First-principles data

compound; space group; system; functional; remark; E_f [eV]
Ta2Mo2S3Se5; P3m1; neutral V_Se (site 1 of 5), 48-atom cell, μ_i = μ_i(pure element); optB88-vdW; doubtful: it includes the strain energy of another functional's geometry; 2.96
Zr5Sn3N; P63/mcm; neutral Zr vacancy (8-fold site), 36-atom cell, from the pure elements; PET-OMat-S (machine-learned potential); -; 1.59